DFT results

Within r2SCAN on HSE06 geometries, a fluorine–germanium defect pair (F<sub>i</sub>–Ge<sub>Si</sub>) in low quartz (SiO<sub>2</sub>) (charge 0, spin 1/2, about C1 symmetry, nucleus: O with 1 Si at 1.67 Å and 1 Ge at 1.97 Å, with the most spin) (remark: HSE06, which gave the structure, may spread the hole too far; in a test radical the isotropic part was over 25% off the all-electron value) is found to have an isotropic hyperfine parameter a for ¹⁷O of -91.2 MHz and an electron–nuclear dipolar coupling constant T for ¹⁷O (A∥ = A<sub>iso</sub> + 2T) of -112 MHz. Within DFT-HSE06, an oxygen–hafnium divacancy (V<sub>O</sub>–V<sub>Hf</sub>) in monoclinic HfO<sub>2</sub> (P2<sub>1</sub>/c) (charge -1, spin 1/2, on the O site with 3 Hf at a mean 2.08 Å, about C1 symmetry, nucleus: O with 4 Hf at 2.14 to 2.26 Å, 2.74 Å from the atom with the most spin) (remark: this charge is never the stable one) is found to have an isotropic hyperfine parameter a for ¹⁷O of -5.80 MHz, an electron–nuclear dipolar coupling constant T for ¹⁷O (A∥ = A<sub>iso</sub> + 2T) of -3.51 MHz, a ¹⁷O quadrupole coupling constant of -0.77 MHz, an EFG asymmetry parameter η of 0.58, a net spin within the atom's Voronoi cell of 0.018 electrons and a l = 0 projected spin population in the atom's PAW sphere of 0.001 electrons. Cl on O's site next to interstitial H in α-Al2O3 (R-3c) (charge +1, spin 1/2, about C1 symmetry, nucleus: O with 4 Al at 1.78 to 1.97 Å, 2.09 Å from the atom with the most spin) was studied in DD-PBE0 on HSE06 geometries (remark: this charge is never the stable one), where its isotropic hyperfine parameter a for ¹⁷O equals -32.4 MHz, its electron–nuclear dipolar coupling constant T for ¹⁷O (A∥ = A<sub>iso</sub> + 2T) equals -9.34 MHz, its ¹⁷O quadrupole coupling constant equals 2.03 MHz and its net spin within the atom's Voronoi cell equals 0.049 electrons.